Crystal  Functional  Remark  Reaction threshold energy from thermochemistry at 0 K [eV]
dissociative electron ionisation of an isolated MnO(OH) molecule into Mn(OH)⁺, atomic oxygen and 2 outgoing electrons  CCSD(T)//ωB97X-D3(BJ)  not checked against measurements  11.62
the gas-phase dissociative electron attachment e⁻ + GeCl3(OSiMe3) → GeCl3 + OSiMe3⁻  B2GP-PLYP-D3(BJ)//ωB97X-D3(BJ)  not checked against measurements  1.60
gas-phase dissociative electron attachment e⁻ + SnMe3(CH2tBu) → SnMe2(CH2tBu)⁻ + CH3  B2GP-PLYP-D3(BJ)//ωB97X-D3(BJ)  not checked against measurements  1.25
reaction Co(CO)2(NO)(NH3)(g) + e⁻ → Co(CO)2(NO)⁺(g) + NH3(g) + 2e⁻  PBE0-D3(BJ)//ωB97X-D3(BJ)  not checked against measurements  8.54